Simulation summary

scheelite-type hafnium germanate, Ta$_{Hf}$ defect | the study of a defect (r2SCAN, against HSE06's band edges) | E$_{f}$(defect) at E$_{F}$ = (E$_{V}$ + E$_{C}$)/2 for the most favorable chemical potentials: 0.47 eV
PtSSi (No. 4), V$_{S}$ defect | the study of a defect (r2SCAN, against HSE06's band edges) | E$_{f}$(defect) at E$_{F}$ = (E$_{V}$ + E$_{C}$)/2 for the most favorable chemical potentials: 2.34 eV